First-principles data

PBEsol on HSE06 geometries run on SiO2 on Si(001) under 1.5% biaxial compression, interstitial H (charge -1; 5.1 Å into the amorphous SiO2 from the interface; nearest its centre are H at 0.0 Å, Si at 1.5 Å and O at 2.3 Å) in a stack (remark: atoms' shifts narrowly missed their lab check; one small model of the interface) finished: initial-state shift in the 2p binding energy of one silicon atom caused by the defect centered 1.5 Å away = -1.80 eV, initial-state O 1s BE shift due to the defect for the atom with the 3rd highest of 3 distinct values 2.3 Å from its center = -1.86 eV, initial-state O 1s core-level shift (CLS) in binding energy due to the defect for a single atom at 2.3 Å from its centre (2nd highest in value of 3 inequivalent sites there) = -1.75 eV, initial-state O 1s core-electron binding energy shift (ΔCEBE) induced by the defect on one atom lying 2.3 Å from its centre, the highest in value of 3 classes at that radius = -1.67 eV, initial-state shift in the 1s binding energy of one oxygen atom caused by the defect centered 2.7 Å away = -0.82 eV, initial-state contribution to the defect-induced O 1s binding-energy shift ΔEB, averaged over 2 atoms at a distance of 2.8 Å from the defect center = -0.68 eV
PBEsol on HSE06 geometries run on SiO₂/4H-SiC structure with polar interfaces, C dangling bond (backed by three Si, a C adatom over a second-layer C) with N in place of the C (charge -1; spin moment 1 μB; 0.3 Å into the amorphous SiO2 from the interface at the Si face (0001) of 4H-SiC; nearest its centre are N at 0.0 Å, Si at 1.8 Å and Si at 1.8 Å) in a stack (remark: atoms' shifts narrowly missed their lab check; one small model of the interface; its carriers may lie in a trap of the stack's own; atoms move off their sites) finished: initial-state contribution to the defect-induced Si 2p binding-energy shift ΔEB, averaged over 2 atoms at a distance of 1.8 Å from the defect center = -0.54 eV, initial-state shift in the 2p binding energy of one silicon atom caused by the defect centered 2.0 Å away = -0.53 eV, initial-state shift in the 1s binding energy of one carbon atom caused by the defect centered 2.5 Å away = 0.20 eV, initial-state contribution to the defect-induced C 1s binding-energy shift ΔEB, averaged over 2 atoms at a distance of 2.6 Å from the defect center = -1.18 eV, initial-state shift in the 1s binding energy of one oxygen atom caused by the defect centered 2.6 Å away = -1.00 eV, initial-state O 1s BE shift due to the defect for the atom with the lower of 2 distinct values 3.5 Å from its center = -0.64 eV